First-principles data

Calculations on the point defect Sr_Y in ThSi2-type YSi₂ (1 in 10) with MACE-MPA-0 (machine-learned potential) yield a substitutional energy of 1.01 eV.
Calculations on the point defect Sn_Si in wurtzite-derived BeSiN₂ (1 in 8) with HSE06 (remark: doubtful: the cell isn't fully relaxed) yield a substitutional energy of 4.70 eV.
With PBEsol+D3(BJ), we obtain for the point defect Ge_Si in wurtz-stannite MgCu₂SiS₄ (1 in 4) (remark: doubtful: it includes the strain energy of another functional's geometry) a substitutional energy of 1.01 eV.
With SG4, we obtain for the point defect Pb_Sn in PdAgSn₄ [P4/mmm] (1 in 16) (remark: doubtful: it includes the strain energy of another functional's geometry) a substitutional energy of 0.39 eV.
With r2SCAN+SOC, we obtain for the point defect Hf_Y in Y₂ScAlN₄ [C2/m] (1 in 8) a substitutional energy of -0.67 eV.
Calculations on B substituting for N in Hf2InN [R-3m] (1 in 7) with MACE-MPA-0 (machine-learned potential) yield a substitutional energy of 2.05 eV.
Calculations on the point defect Ga_Ag in chalcopyrite AgAlTe₂ (1 in 8) with HSE06 yield a substitutional energy of 1.25 eV.
With BEEF-vdW, we obtain for the point defect Sn_In in SrMg₅In₂ [Immm] (1 in 6) a substitutional energy of -0.37 eV.
Calculations on the point defect P_Se (site 2 of 3) in Mg₂Pb₅S₄Se₃ [Cm] (1 in 9) with HSE06 yield a substitutional energy of 2.27 eV.
With r²SCAN, we obtain for the point defect Zn_Ni in MgScNi₄ [F-43m] (1 in 16) a substitutional energy of -0.04 eV.
Calculations on the point defect Ge_Sn in Sr₄SnO₆ [R-3c] (1 in 4) with LDA (remark: doubtful: it includes the strain energy of another functional's geometry) yield a substitutional energy of -0.35 eV.
Calculations on Bi substituting for As in BaNbNiAs2 [I-4m2] (1 in 10) with PET-OMat-S (machine-learned potential) yield a substitutional energy of 1.64 eV.
With HSE06, we obtain for the point defect Ge_Si in Hf₄SiN₂ [Cmcm] (1 in 4) a substitutional energy of 0.20 eV.
Calculations on the point defect In_Bi (site 1 of 2) in Ca₈Bi₅S [I-4] (1 in 10) with LAK (remark: doubtful: it includes the strain energy of another functional's geometry) yield a substitutional energy of 1.21 eV.
With PET-OMat-S (machine-learned potential), we obtain for the point defect In_Zn (site 3 of 3) in La₂CuZn₄Ga₃ [C222] (1 in 12) a substitutional energy of 0.05 eV.
Calculations on the point defect Al_Ge (site 2 of 3) in La₂PdAu₃Ge₄ [P-4m2] (1 in 16) with r2SCAN+SOC (remark: doubtful: it includes the strain energy of another functional's geometry) yield a substitutional energy of -0.77 eV.
Calculations on the point defect Sb_Te (site 3 of 3) in Pt₅Se₇Te₃ [P1] (1 in 6) with rev-vdW-DF2 (remark: doubtful: it includes the strain energy of another functional's geometry) yield a substitutional energy of 0.00 eV.
With PBEsol, we obtain for the point defect Ni_Fe in CuAl2-type FeGe₂ (1 in 8) a substitutional energy of -0.08 eV.
Calculations on the point defect Mo_Sn in LiNbO3-type ZnSnO₃ (1 in 8) with PBEsol yield a substitutional energy of 0.38 eV.
Calculations on the point defect Se_O (site 2 of 2) in Ta₂VO₆ [P4₂/mnm] (1 in 24) with r²SCAN (remark: not the ground state) yield a substitutional energy of 6.19 eV.
Calculations on the point defect As_Se (site 6 of 6) in TaW₃Se₆Te₂ [P3m1] (1 in 18) with r2SCAN+rVV10+SOC (remark: doubtful: it includes the strain energy of another functional's geometry) yield a substitutional energy of 1.38 eV.
Calculations on the point defect Rh_Sn in orthorhombic SnS [Pnma] (1 in 16) with r²SCAN yield a substitutional energy of 1.24 eV.
With HSE06, we obtain for the point defect Sb_Sn in Ti₂Sn [P6₃/mmc] (1 in 12) a substitutional energy of -0.14 eV.
Calculations on Ag substituting for Ta in M'-YTaO4 [P2/c] (1 in 4) with PBEsol yield a substitutional energy of 12.71 eV.
With r²SCAN, we obtain for the point defect Ga_Zn in TaNi₉Zn₂ [P4/mmm] (1 in 8) (remark: doubtful: it includes the strain energy of another functional's geometry) a substitutional energy of -0.72 eV.
With HSE06, we obtain for the point defect Lu_Y in YRuAl₁₁ [C2/m] (1 in 4) a substitutional energy of 0.42 eV.
With PBEsol, we obtain for the point defect Ti_Mo in A15 Mo₃Al (1 in 24) a substitutional energy of -0.35 eV.
Calculations on the point defect Sn_Si in Fe3C-type Pt₃Si (1 in 8) with r2SCAN+rVV10+SOC (remark: doubtful: it includes the strain energy of another functional's geometry) yield a substitutional energy of 1.36 eV.
With PBEsol, we obtain for the point defect Bi_Ru in B2 VRu [Pm-3m] (1 in 16) a substitutional energy of 2.94 eV.
With LDA, we obtain for In substituting for Ga in AgGaTe2 [I-42d] (1 in 8) a substitutional energy of 0.05 eV.
Calculations on the point defect Al_Ge (site 1 of 3) in RhGe₄ [P3₁21] (1 in 24) with r²SCAN yield a substitutional energy of -0.69 eV.
Calculations on the point defect Ta_V in VFe₄AlSi₂ [R-3m] (1 in 4) with PBEsol yield a substitutional energy of 0.55 eV.